With vdW-DF-cx, we obtain for the (11-20) surface of ZrTiN2 in P-6m2 (4.6 Å film) a density of states within about 0.2 eV of the Fermi level of 0.664 states/eV per atom.